I₂Sr (space group Fd3̄m)
functional: r2SCAN+rVV10
energy of formation: -1.92 eV per atom
measured: I2Sr (Pbca): formation enthalpy -558.1 kJ/mol (298 K)

CeFe5Al4 (space group R-3m)
functional: GGA-PBE
energy of formation: -0.20 eV per atom

NiOsO3(OH) (space group Pc)
functional: r2SCAN+U
volume: 9.3 Å³ per atom

Ge₄Pt₄Ti₃ (space group P4̄3m)
functional: r²SCAN
density: 9.73 g/cm³
energy above competing phases: 248 meV/atom
cohesive energy: 5.39 eV/atom
states at Fermi level: 1.14 per eV per atom